RPBE predicts that P at the Σ7 (0001) twist grain boundary in hcp Ru (one solute atom per 1.33 nm²) (remark: the same calculation in r2SCAN missed its lab check) has an impurity segregation energy from substitutional solution in bulk ruthenium, energetically most favourable site (negative if bound) of -1.07 eV.